Simulation summary

## ferroelectric Pca2_1 Hf$_{0.5}$Zr$_{0.5}$O$_2$(001) film sandwiched between Mo(110) electrodes under short-circuit conditions, 8 cation planes thick, ordered alloy, bcc Mo strained to fit the film, abrupt single-domain model, polarization counted from cubic fluorite, with 1/2 O removed and 1/2 N added for each outermost cation at its top interface, polarized toward the top interface
r2SCAN+rVV10 results
remark: not checked against measurements
change in electron barrier height at the top interface relative to the stoichiometric interface: -0.07 eV

## ferroelectric Pca2_1 Hf$_{0.5}$Zr$_{0.5}$O$_2$(001) film sandwiched between W(110) electrodes under short-circuit conditions, 8 cation planes thick, ordered alloy, bcc W strained to fit the film, single domain, polarization counted from cubic fluorite, with Si in place of all the outermost cations at its top interface, polarized toward the top interface
RPBE on r2SCAN+rVV10 geometries results
remark: not checked against measurements
change in electron barrier height at the top interface relative to the stoichiometric interface: -0.61 eV

## ferroelectric Pca2_1 Hf$_{0.5}$Zr$_{0.5}$O$_2$(111) film sandwiched between Ru(0001) electrodes under short-circuit conditions, 6 cation planes thick, ordered alloy, hcp Ru strained to fit the film, abrupt single-domain model, polarization counted from cubic fluorite, with W in place of all the outermost cations and 1 O added for each outermost cation at its top interface, polarized away from the top interface
RPBE on r2SCAN+rVV10 geometries results
remark: not checked against measurements; the film became distorted at an interface
change in electron barrier height at the top interface relative to the stoichiometric interface: -0.05 eV

## a shorted capacitor of polar (Pca21) Hf0.5Zr0.5O2 (001) between Ti-ended TiN(111) electrodes, 8 cation planes thick, ordered alloy, rock-salt TiN strained to fit the film, abrupt single-domain model, polarization counted from cubic fluorite, with 1 O added for each outermost cation at its top interface, polarized away from the top interface
TASK on r2SCAN+rVV10 geometries results
remark: not checked against measurements; the film became distorted at an interface; the reference film became distorted at an interface
change in electron barrier height at the top interface relative to the stoichiometric interface: 0.70 eV